Calculated properties

According to r2SCAN, AgAl3 in C2/c has a mean density of states in a window of roughly ±0.2 eV centred on EF of 0.335 states/eV per atom.
At the optB88-vdW level, BaMgAg2Zn in Imm2 shows a heat of formation of -0.27 eV/atom.
According to MS2, ZrCuAl2 in Cmcm has a mean density of states in a window of roughly ±0.2 eV centred on EF of 0.688 states/eV per atom.
According to PBEsol, BeHg2ZnTe4 in R3m (under biaxial strain of -1.2% in the (10-10) plane) (remark: without LO-TO splitting) has a top zone-centre optical mode of 466 cm^-1.